splitting of surface-bound SiHCl3 into adsorbed SiCl3 and one hydrogen adatom on the silicon-terminated (110) face of Mo3Si precovered with 8.9 carbon atoms per square nanometer, 1.35 nm² of surface per periodic cell; harmonic transition-state theory on r2SCAN+rVV10//rev-vdW-DF2 (remark: the same calculation in rev-vdW-DF2 missed its lab check on clean surfaces' barriers; the surface itself rearranges; may include a further rebuilding of the surface; any barrier to entering the layer is left out); log10(reaction probability per collision from the gas) at 300 °C, site blocking by the layer ignored -5.0
product complex of the gas-phase protolysis Rh(Me-amd)(CO)2 + CH3SH → Rh(CH3S)(CO)2 + HMe-amd, singlet; HMe-amd: N,N'-dimethylacetamidine, Me-amd: N,N'-dimethylacetamidinate; ωB97X-D3(BJ); entropy difference ΔS vs. free reactants (298 K, 1 bar) -162.8 J/(mol K); q_Hirshfeld (first reactant fragment) 0.18 e
gaseous GaBr3(C2H4), name: tribromo(ethylene)gallium; binary-encounter-Bethe (BEB) theory on G0W0 levels//ωB97X-D3(BJ) (remark: not checked against measurements); electron impact energy at maximum σ_ion 65 eV
diamond-cubic Ge (Fd-3m), Bi-S pair (Bi(Ge)–S(Ge)), at the measured lattice, charge 0, spin 1/2, about Cs symmetry, nucleus: Bi with 3 Ge at 2.69 to 2.72 Å, part of the defect, 3.58 Å from the atom with the most spin; PBEsol on HSE06 geometries (remark: this charge is never the stable one; sensitive to the k-mesh); N↑ − N↓ in the atom's Voronoi cell 0.021 electrons
rupture of the B–O bond of B(OH)2-OSi(OH)3 (a molecular model of borosilicate glass) by the HF2⁻ anion in water, microsolvated by 6 extra waters, 1 mol/L etchant, associative route; ωB97M-V/SMD//B3LYP-D4 (remark: this method missed its lab check); electronic energy of the product complex relative to the isolated reactants -48.6 kJ mol⁻¹
amorphous HfO2 surface at a coverage of 6.7 OH per nm², S atom (bonded to 2 O, and to O of the surface) of intact adsorbed SO2, surface concentration Γ = 0.84 nm⁻²; r2SCAN ΔSCF on r2SCAN+rVV10 geometries (remark: not checked against measurements; one small patch, and a learned potential made the glass); S 2p3/2 core-level shift with respect to S bound to 2 O atoms in gaseous SO2 -3.54 eV; S 2p3/2 BE shift, initial-state part (reference: S bonded to 2 O in gas-phase SO2) -1.33 eV; final-state component ΔE_final of the S 2p3/2 shift from S bonded to 2 O in SO2 gas -2.21 eV
SiH2OC(CH3)(CHC(CH3)(O))* → SiHOC(CH3)(CHC(CH3)(O))* + H* on Rh(100); harmonic transition-state theory on r2SCAN+rVV10//rev-vdW-DF2 (remark: the same calculation in rev-vdW-DF2 missed its lab check on barriers); log10 of the rate constant of the forward reaction in s⁻¹ at 200 °C 11.2; log10 of the rate constant of the forward reaction in s⁻¹ at 300 °C 11.6; log10 of the rate constant of the forward reaction in s⁻¹ at 400 °C 11.8; log10 of the reverse rate constant in s⁻¹ at 300 °C, per site at unit coverages 0.7
non-crystalline In–Ga–Zn oxide with [In]:[Ga]:[Zn] = 2:3:1, O atom (neighbours Ga at 2.05 Å (which has 5 O), In at 2.14 Å (5 O), In at 2.16 Å (6 O), In at 2.25 Å (4 O); 5.12 Å from the defect) at an O vacancy with one H 6.0 Å away (charge 0; as H on metal; the missing O was bonded to 1 In and 2 Ga; the metals nearest to the vacant site are In at 2.0 Å, Zn at 2.2 Å, Ga at 2.5 Å, Ga at 3.0 Å and In at 3.1 Å); HSE06 on r2SCAN geometries (remark: a learned potential made the glass; this form is never the stable one in HSE06); s contribution to the local spin moment in the PAW sphere 0.008 electrons; atomic p spin population (PAW sphere) 0.061 electrons
ScF3(100), fivefold site, reaction Sc* + 3 F* + Hacnac(g) → Sc vacancy + ScF2(acnac)(g) + HF(g) (acnac = 4-iminopent-2-en-2-olate) at a top Sc atom (originally bonded to 5 F), simulation cell with a 1.62 nm² cross-section parallel to the surface; ωB97M-V//r2SCAN+rVV10 (remark: r2SCAN+rVV10 missed its lab check on which materials etch; includes a rearrangement of the surface; the vacancy's form may be peculiar to r2SCAN+rVV10); overall energy of reaction per atom etched 4.80 eV
α-cristobalite SiO2(101) with 4.9 F per nm², ligand transfer F* + B(CH3)3 → CH3* + BF(CH3)2, which hands CH3 to a top Si atom (originally bonded to 3 O and 1 F), 1.63 nm² cell; ωB97M-V//r2SCAN+rVV10 (remark: r2SCAN+rVV10 missed its lab check on barriers); activation energy from the adsorbed state 1.84 eV; energy of the TS referenced to the separated reactants 1.51 eV; reverse barrier from the adsorbed products 2.13 eV; overall barrier height with desorption, max(Ej − Ei) for state j after state i 1.84 eV
hydroxylated wurtzite ZnO(0001) (5.6 bridging OH/nm²), Cl atom (in Cl2Ga; bonded to Ga, and to Zn of the surface) of the adsorbed product of the step O-H* + GaCl3 → O-GaCl2* + HCl, surface concentration Γ = 0.92 nm⁻²; PBEsol ΔSCF on r2SCAN+rVV10 geometries (remark: its lab check passed, but had no case like this; the slab has an unscreened polarization field; the slab's own field lowers the top's lines by roughly 0.2 eV against the substrate's; the product may have lower forms); binding energy Eb of the chlorine 2p3/2 level with respect to the vacuum level of the surface without adsorbates (calibrated to one measured line) 202.48 eV
BAs (F-43m), P on B's site at the As core of the 30° Shockley partial, Burgers vector 1/6⟨112⟩, line along ⟨110⟩, glide plane (111), core structure: glide set, with its core atoms paired along the line, one defect per 13.5 Å of line; DFT (r2SCAN) (remark: this method missed its lab check in Si; the clean dislocation would itself be charged); segregation energy from the bulk (charge state +2) to the dislocation core (charge state 0), Fermi level at mid-gap, sign chosen so that positive means attraction 1.54 eV